compound, symmetry, case, functional, remark, result
N interstitial at the (112)[1-10] symmetric tilt GB of θ-CuAl2, -, segregant areal density 1.21 nm^-2, LAK + Landauer transport, the same calculation in r2SCAN missed its lab check on pure metals' clean boundaries; may include another fault beside the boundary; a lower structure may exist; the solute hardly binds there; the solute's site lies off the boundary plane; may not be converged, increase in resistance-area product over the clean boundary 0.19 fΩ m²; Sharvin-corrected specific resistance 0.802 fΩ m²; mean electron reflection probability 43.9 %; ballistic Landauer conductance per unit area 0.5468 ×10¹⁵ S/m²
non-crystalline InGaZnO4 formed by cooling at 270 kelvin per picosecond, -, "O atom (bonded to 1 In, 1 Ga and 1 Zn; 3.54 Å from the defect) at interstitial H (charge -1; as H on metal; nearest metals Zn at 1.6 Å, In at 1.8 Å, Zn at 3.0 Å, Ga at 3.2 Å and In at 3.3 Å)", HSE06 on r2SCAN geometries, such values missed their lab check; a learned potential made the glass; usually not the lowest form at this charge; includes a lasting rearrangement of the glass, NQCC C_Q for ¹⁷O 4.48 MHz
4H-silicon carbide, -, "F_C–F_i center, 4H polytype, charge +1, spin 1/2, on the quasi-cubic site of C, about C1 symmetry, nucleus: Si with 1 F at 1.76 Å and 3 C at 1.83 to 1.85 Å, 3.51 Å from the atom with the most spin", HSE06, probably depends on the cell's size; the isotropic part lacks core polarization, A_iso(²⁹Si) -12.9 MHz; anisotropic part b of the silicon-29 hyperfine interaction (where A∥ = a + 2b) -7.78 MHz
homogeneous gas reaction AlH(CH3)2 + CH3 → Al(CH3)2 + CH4 (abstraction route), -, -, transition-state theory with Eckart tunneling on ωB97M-V//ωB97X-D3(BJ), -, common logarithm of the limiting high-pressure reaction probability per collision at 100 °C -5.5; common logarithm of the limiting high-pressure reaction probability per collision at 200 °C -5.3; common logarithm of the limiting high-pressure reaction probability per collision at 300 °C -5.1; common logarithm of the limiting high-pressure reaction probability per collision at 400 °C -4.9
polar orthorhombic (Pca21) ZrO2 with Ba on 9.38% of the cation sites and compensating vacancies on 4.69% of the O sites, -, "stress-free, one quasi-random Zr29Ba3O61 cell, single domain, axis 1 the long one and 3 along the polarization as counted from fluorite", PBEsol, not checked against measurements; the polar phase is strongly distorted, "piezo coefficient d33 -2.2 pm/V; piezo coefficient d31 3.5 pm/V; piezo coefficient d32 -4.1 pm/V; piezo coefficient d15 8.6 pm/V; piezo coefficient d24 7.7 pm/V; effective piezoelectric coefficient d33,f of a clamped film along c -2.54 pm/V"
"fluorinated β-Ga2O3(010), with 2.9 terminal F and 8.7 bridging F per nm²", -, "band of the Ga-F stretch of F bonded to Ga (4 modes per cell), 1.4 nm² cell", r2SCAN+rVV10, not checked against measurements; noisy force constants, IR band intensity per simulation cell (electric field along the surface normal) 130 km/mol
alpha-quartz silica, "P3221, trigonal", "C_O–Li_i center, charge -1, C1 symmetry, atom: the defect's C, with 3 Si as neighbours", r²SCAN, -, on-site force constant along the stiffest axis (all other atoms fixed) 45.7 eV/Å²; on-site force constant along the intermediate principal axis (all other atoms fixed) 39.5 eV/Å²; minimum principal value of the onsite force-constant tensor Φ_ii (all other atoms clamped) 7.26 eV/Å²
reaction Ir(Me-amd)* → Ir* + Me-amd* on Ir(111), -, "Me-amd: N,N'-dimethylacetamidinate", harmonic transition-state theory on rev-vdW-DF2, this method missed its lab check on barriers, "log₁₀ of the forward rate constant k_f (s⁻¹) at 200 °C 4.8; log₁₀ of the forward rate constant k_f (s⁻¹) at 300 °C 5.9; log₁₀ of the forward rate constant k_f (s⁻¹) at 400 °C 6.6; log10 k_b (s⁻¹ per site, unit coverages) at 300 °C 9.6"
a shorted capacitor of tetragonal (P4mm) PbTiO3 (001) between RuO2-ended SrRuO3(001) electrodes, -, "17 cation planes thick, ending in PbO, cubic perovskite SrRuO3 strained to fit the film, abrupt single-domain model, with Ba in place of all the outermost cations at its top interface", r2SCAN+rVV10, "not checked against measurements; carriers spilled into the film in r2SCAN+rVV10, so barriers and fields reflect a pinned band edge, not the interface; sensitive to spin; a band edge is near the Fermi level in r2SCAN+rVV10, so carriers may spill into the film", "Φ_Bn(P↑) − Φ_Bn(P↓), averaged over both interfaces -0.43 eV"
gaseous WO2, -, name: tungsten dioxide, binary-encounter-Bethe (BEB) theory on Hartree-Fock orbitals with an ωB97M-V threshold, not checked against measurements; Hartree-Fock's electronic state may differ from DFT's; spin-contaminated, Maxwellian electron-impact ionization rate coefficient at T_e = 2 eV 2.7e-16 m³/s; Maxwellian electron-impact ionization rate coefficient at T_e = 3 eV 1.8e-15 m³/s; Maxwellian electron-impact ionization rate coefficient at T_e = 5 eV 1e-14 m³/s; Maxwellian electron-impact ionization rate coefficient at T_e = 10 eV 5e-14 m³/s
C2H5* + O* → C2H4* + OH* step on the (10-15) surface of Ru, -, -, harmonic transition-state theory on RPBE//rev-vdW-DF2, -, "log10 of the forward rate coefficient in s⁻¹ per surface site at 200 °C, for unit coverages of the reactants 0.3; log10 of the forward rate coefficient in s⁻¹ per surface site at 300 °C, for unit coverages of the reactants 2.6; log10 of the forward rate coefficient in s⁻¹ per surface site at 400 °C, for unit coverages of the reactants 4.2; log10 k_b (s⁻¹ per site, unit coverages) at 300 °C 1.2"
"Si(100)(2×1)-Br, one Br atop each dimer atom", -, "etch step (*Si)SiBr3 → *SiBr + SiBr2(g) (SiBr2 leaving; once the site has reacted with 2 HBr), periodic surface cell, 1.18 nm² in area", HSE06-D3(BJ)//r2SCAN+rVV10, r2SCAN+rVV10 missed its lab check on desorption; includes the strain of a crowded layer, reaction energy to the separated products 0.88 eV; product desorption energy 0.63 eV
H atom adsorbed on Rh(111) at an O precoverage of 6.0 nm⁻², -, slab area 1.01 × 10⁻¹⁴ cm² per cell, rev-vdW-DF2, -, net Bader charge of the adsorbate -0.12 e; work function shift upon adsorption 0.00 eV; upper end of the adsorbate's harmonic vibrational spectrum 1147 cm^-1
bare Mo(110), -, "Si atom (in C4H12NSi; bonded to N and 2 C, and to 2 Mo of the surface) of reacted SiMe3(NMe2) (split into C4H12NSi (on Mo) and CH3 (on Mo)), coverage 0.89 per nm²", r2SCAN ΔSCF on r2SCAN+rVV10 geometries, "its lab check passed, but had no case like this; other products may be lower", "Si 2p3/2 core-level binding energy (CLBE, Fermi-level reference, aligned to one measured peak) 100.30 eV"
hydroxylated (-111)-oriented monoclinic HfO2 bearing 2.3 terminal hydroxyls and 2.3 bridging hydroxyls (OH) per nm², -, "etch step *Hf + *OH + HCl(g) → *Hf-Cl + H2O(g) (HCl turning OH into H2O), periodic surface cell, 1.31 nm² in area", r2SCAN+rVV10, other bonds change too, zero-point contribution to the reaction energy with reactants and products both at infinite separation 0.04 eV
Al(111) with 3.6 H/nm² on the terrace, -, "etch step *AlH + *H → AlH2(g) (the Al is an adatom, and takes H from the terrace), periodic surface cell, 1.10 nm² in area", r2SCAN+rVV10, not checked against measurements; the open-shell product is less sure, reaction energy to the separated products 1.75 eV; product desorption energy 2.47 eV